{"compound": "the reaction RuCl4* + B* → RuCl3* + BCl* on Ru(0001)", "method": "r2SCAN+rVV10//rev-vdW-DF2", "remark": "this method puts whole depositions too far uphill", "Δ_rE for separately adsorbed species [eV]": 0.57}